## Zr3NbC2N2 (No. 187)
PET-OMat-S (machine-learned potential) results
G_H: 136.7 GPa
VRH Young's modulus: 343.1 GPa
C11: 431.2 GPa
C12: 133.8 GPa
C13: 125.1 GPa
C33: 470.4 GPa

## MnNi3Te2Se2 (No. 35)
MACE-MPA-0 (machine-learned potential) results
G_H: 19.40 GPa
VRH Young's modulus: 50.71 GPa
maximum phonon frequency at Γ (simulation cell): 281.6 1/cm
excess enthalpy over a mechanical mixture of P-43m MnNi3Se4 and P-43m MnNi3Te4: 2.623 meV per atom
VRH Poisson's ratio: 0.307
polycrystalline longitudinal sound velocity: 3.313 km/s

## Cu2Al2SSe3 (No. 5)
DFT-PBEsol results
G_H: 31.14 GPa
VRH Young's modulus: 82.38 GPa
VRH Poisson's ratio: 0.323

## Ca4Mg (No. 114)
SevenNet-l3i5 (machine-learned potential) results
G_H: 10.47 GPa
VRH Young's modulus: 25.81 GPa
C11: 29.59 GPa
C12: 7.45 GPa
C13: 10.11 GPa
C33: 30.53 GPa

## BaSr2Cu3As3 (No. 155)
DFT-HSE06 results
G_H: 39.21 GPa
VRH Young's modulus: 95.82 GPa
maximum phonon frequency at Γ (simulation cell): 216.0 1/cm
excess enthalpy over a mechanical mixture of P-6m2 SrCuAs and P-6m2 BaCuAs: 8.396 meV per atom
VRH Poisson's ratio: 0.222
polycrystalline longitudinal sound velocity: 4.392 km/s

## TaV5CrGa (No. 25)
MACE-MPA-0 (machine-learned potential) results
G_H: 62.76 GPa
VRH Young's modulus: 163.1 GPa
maximum phonon frequency at Γ (simulation cell): 172.6 1/cm
excess enthalpy over a mechanical mixture of Pm-3 V6CrGa and Pm-3 Ta6CrGa: 6.325 meV per atom
VRH Poisson's ratio: 0.300
polycrystalline longitudinal sound velocity: 5.142 km/s

## La3NTe3 (C2/m)
SevenNet-l3i5+D3(BJ) (machine-learned potential) results
remark: doubtful: the cell is unstable against strain in DFT
G_H: 14.86 GPa
VRH Young's modulus: 40.65 GPa
VRH Poisson's ratio: 0.368

## La4H11F (No. 8)
PET-MAD-S 1.6 (machine-learned potential) results
G_H: 41.61 GPa
VRH Young's modulus: 102.4 GPa
maximum phonon frequency at Γ (simulation cell): 1239 1/cm
excess enthalpy over a mechanical mixture of P63/mmc LaF3 and P63/mmc LaH3: 9.600 meV per atom
VRH Poisson's ratio: 0.231
polycrystalline longitudinal sound velocity: 4.938 km/s

## V5Rh4Pd (No. 123)
PET-OMAD-S (machine-learned potential) results
G_H: 99.47 GPa
VRH Young's modulus: 260.6 GPa
C11: 412.9 GPa
C12: 84.70 GPa
C13: 180.0 GPa
C33: 344.7 GPa

## ordered Al0.25In0.75O (No. 38)
SG4 results
G_H: 22.69 GPa
VRH Young's modulus: 63.07 GPa
maximum phonon frequency at Γ (simulation cell): 633.0 1/cm
excess enthalpy over a mechanical mixture of I4/mmm InO and I4/mmm AlO: -17.72 meV per atom
VRH Poisson's ratio: 0.390
polycrystalline longitudinal sound velocity: 4.820 km/s

## As7P (No. 1)
rVV10 results
G_H: 14.32 GPa
VRH Young's modulus: 37.26 GPa
alloy formation energy referenced to the Cmce phases of phosphorus and arsenic: 13.14 meV per atom
VRH Poisson's ratio: 0.301

## Pb5CdS6 (No. 12)
DFT (LDA) results
G_H: 32.13 GPa
VRH Young's modulus: 83.15 GPa
VRH Poisson's ratio: 0.294
polycrystalline longitudinal sound velocity: 3.802 km/s
speed of sound (shear waves, polycrystal): 2.054 km/s